Simulation summary

formula & symmetry & case & functional & remark & result & measured \\
\hline
iodine monochloride & Cm & neutral chlorine vacancy (1-fold site), 32-site supercell, μ_I at the I-rich limit & LDA & doubtful: it includes the strain energy of another functional's geometry & defect formation energy 0.24 eV & - \\
AsSc$_{2}$Se & P4/mmm & neutral arsenic-on-selenium antisite, 32-site supercell & WC & - & electronic density of states near the Fermi level (within about 0.4 eV) 0.373 states/eV per atom & - \\
As$_{2}$Ge$_{2}$Te$_{5}$ & P$\bar{3}$m1 & antimony on the arsenic site, site fraction 1/8 & rev-vdW-DF2 & - & substitution energy E$_{sub}$ -0.21 eV & - \\
Fe$_{5}$Ir (1 0 0) & Cmmm & 4.0 Å slab & PBEsol+DMFT & - & maximum long-time d-shell magnetic moment in the paramagnetic phase 2.556 μB; largest instantaneous d-electron local moment 2.785 μB & - \\
Lu$_{2}$S$_{2}$Te & Immm & - & r²SCAN & - & G$_{Hill}$ 27.73 GPa; Young's modulus E in the Hill approximation 71.00 GPa; Poisson's ratio from the Hill-averaged bulk and shear moduli 0.280; longitudinal wave velocity of the polycrystalline aggregate 3.778 km/s; transverse elastic wave velocity in the polycrystal 2.087 km/s; elastic-constant Debye temperature T$_{D}$ 227.3 K & - \\
Ge$_{3}$SSnTe$_{3}$ & Pm & - & r²SCAN & - & computed largest spacing between adjacent energy levels near the Fermi level 0.249 eV; computed E$_{gap}$ (HOMO-LUMO) 0.249 eV & - \\
O$_{6}$PbRu$_{2}$ & P$\bar{3}$1m & - & MACE-MPA-0 (machine-learned potential) & - & elastic stiffness coefficient c$_{44}$ 23.78 GPa; Poisson's ratio from the Hill-averaged bulk and shear moduli 0.305; longitudinal wave velocity of the polycrystalline aggregate 4.068 km/s; transverse elastic wave velocity in the polycrystal 2.156 km/s; elastic-constant Debye temperature T$_{D}$ 295.8 K & - \\
WO2 & Fm-3m & (110) surface, 8.6 Å film & HSE06 & doubtful: it includes the strain energy of another functional's geometry & γ$_{surf}$ 0.82 J/m2 & - \\
η-Mn3N2 & I4/mmm & (110) surface, 4.0 Å film & PBEsol & not the ground state & γ$_{surf}$ 1.15 J/m2 & - \\
Pt$_{3}$SeTe$_{5}$ & P31m & neutral tellurium-on-platinum antisite, 27 atoms per supercell, pure elements as reference & WC & doubtful: it includes the strain energy of another functional's geometry & defect formation energy 1.37 eV & - \\
B$_{2}$GaIr$_{5}$Mg$_{2}$ & P4/mbm & indium on the gallium site, site fraction 1/4 & HSE06 & doubtful & electronic density of states near the Fermi level (within about 0.4 eV) 0.204 states/eV per atom & - \\
CeOs$_{2}$Si$_{2}$ (1 0 0) & I4/mmm & 6.2 Å slab & SevenNet-0 (machine-learned potential) & - & γ$_{surf}$ 1.67 J/m2 & - \\
LiTaCoAl & F-43m & - & PET-OMat-S (machine-learned potential) & - & lowest zone-centre optic mode frequency (negative when imaginary) 209.1 cm⁻¹ & - \\
In$_{3}$Rh$_{2}$Ti$_{3}$ & P$\bar{6}$2m & hafnium on the titanium site, site fraction 1/9 & r²SCAN & - & electronic density of states near the Fermi level (within about 0.4 eV) 0.563 states/eV per atom & - \\
GaRh$_{5}$Y$_{6}$ (0 0 1) & Immm & 14.5 Å slab & r²SCAN & doubtful & electronic density of states near the Fermi level (within about 0.2 eV) 0.652 states/eV per atom & - \\
Nb$_{5}$P$_{6}$Ta & C2 & neutral hydrogen interstitial, 36 atoms per supercell, pure elements as reference & PBEsol & - & defect formation energy -0.28 eV & - \\
Cr$_{3}$W & Fm$\bar{3}$m & - & r²SCAN & doubtful: a missing or small moment may come from starting with too little spin, or none & electronic density of states near the Fermi level (within about 0.4 eV) 0.698 states/eV per atom & - \\
MgZnS2 & P3m1 & (11-20) surface, 3.9 Å film & PBEsol & - & ionisation energy 6.51 eV & - \\
pyrite-type SnO2 & Pa-3 & - & DD-r2SCANH & - & computed largest spacing between adjacent energy levels near the Fermi level 3.033 eV; computed E$_{gap}$ (HOMO-LUMO) 3.033 eV & SnO2 (P42/mnm): band gap 3.6 eV (n-type) \\
AgPt (10$\bar{1}$1) & R$\bar{3}$m & 9.6 Å slab & PBEsol & - & γ$_{surf}$ 1.55 J/m2 & - \\
BeSb$_{2}$Si & I$\bar{4}$2d & - & HSE06 & - & computed largest spacing between adjacent energy levels near the Fermi level 0.956 eV; computed E$_{gap}$ (HOMO-LUMO) 0.956 eV & - \\
Hf5PtZn4 & P4/mmm & Al substituting for Zn (next to 8 Hf, 1 Pt and 5 Zn), 1 in 16 & SevenNet-0 (machine-learned potential) & doubtful: it relaxed to a cell whose proportions differ from the given one's by over 8% & substitution energy E$_{sub}$ -0.51 eV & - \\
La$_{3}$Te$_{4}$ & I$\bar{4}$3d & neutral helium interstitial, 28-site supercell, μ_Te at the Te-rich limit & SOGGA & doubtful: it includes the strain energy of another functional's geometry & defect formation energy 1.09 eV & - \\
hexagonal C40 titanium disilicide (0001) & - & 8.7 Å slab & HSE06 & - & computed E$_{g}$ 0.00 eV & bulk TiSi2 (face-centred orthorhombic, Fddd): band gap 0 eV (a metal, no gap) \\